Simulation summary

According to PET-OMAD-S (machine-learned potential), Cu3AgCd2Si2S8 [C2] has a mean atomic volume of 19 A^3/atom.